First-principles data

Calculations on a neutral V_As center in NiZnAs (space group F-43m) (24-atom cell, from the pure elements) with MACE-MPA-0 (machine-learned potential) yield a ΔEf of 2.1 eV.